Simulation summary

Calculations on La2PbI2 (P-3m1) with r2SCAN+rVV10 yield a mh* (harmonic average over directions) of 0.692 m₀.
Calculations on Ga2AlIn2Sc2N7 (Cm) with DFT-PBEsol (remark: doubtful) yield a mh* (harmonic average over directions) of 0.905 m₀.
With DFT-r2SCAN, we obtain for K3CsH4S2Se2 (P1) a mh* (harmonic average over directions) of 1.094 m₀, a median optical excitation energy of 8.257 eV and a ΔH_mix relative to Cs2H2SSe (P-1) and K2H2SSe (P-1) of 16.18 meV atom⁻¹.
Calculations on Zn2Mg6SeS5Te2 (Fmm2) with LMBJ yield a mh* (harmonic average over directions) of 0.716 m₀.
With DFT-HSE06, we obtain for TiTl2Cl2Br4 (C2/m) (remark: doubtful) a mh* (harmonic average over directions) of 0.932 m₀.
With DFT-r2SCAN, we obtain for Pb4SSeTe2 (Cm) (remark: doubtful) a mh* (harmonic average over directions) of 0.132 m₀.
Calculations on Ge2Sb2Se5 (P-3m1) with DFT-r2SCAN yield a mh* (harmonic average over directions) of 0.191 m₀.
Calculations on CuMg2As2O8 (P-1) with DFT-r2SCAN (remark: doubtful) yield a mh* (harmonic average over directions) of 3.348 m₀.